First-principles data

Q: What does r2SCAN molecular dynamics give for one impact of a neutral 25 eV Ar atom on hydroxylated monoclinic HfO2(-111) with 2.3 singly coordinated and 2.3 bridging OH per nm², after OH-for-F exchange at 4.6 per nm² (normal incidence at 0 K, aimed 0.1 Å off the highest Hf, the path missing an F 0.6 Å above the top by 1.88 Å and an Hf 0.4 Å below the top by 0.10 Å, z measured downward from the host's highest atom, negative above it) (remark: one trajectory, not a mean)?
A: The instantaneous penetration depth of the projectile at 39.4 fs is -1.49 Å, the instantaneous penetration depth of the projectile at 48.5 fs is -2.14 Å, the instantaneous penetration depth of the projectile at 57.4 fs is -2.78 Å and the instantaneous penetration depth of the projectile at 66.3 fs is -3.43 Å.

Q: What does r2SCAN molecular dynamics give for one impact of a neutral 25 eV Ar atom on β-Si3N4(0001) (6.0 NH2/nm², 6.0 NH/nm²) after adding 2.7 HCl/nm² (incident along the normal, on a line that passes 1.67 Å from Cl 1.9 Å above the top and 1.51 Å from H 0.5 Å above the top, slab at 0 K, depths below the host's highest atom, negative above it) (remark: one trajectory, not a mean)?
A: The instantaneous penetration depth of the projectile at 38.5 fs is -1.40 Å, the instantaneous penetration depth of the projectile at 45.2 fs is -0.82 Å, the instantaneous penetration depth of the projectile at 57.8 fs is 0.14 Å, the instantaneous penetration depth of the projectile at 60.4 fs is 0.30 Å, the instantaneous penetration depth of the projectile at 125.4 fs is 0.72 Å and the instantaneous penetration depth of the projectile at 165.8 fs is -0.98 Å.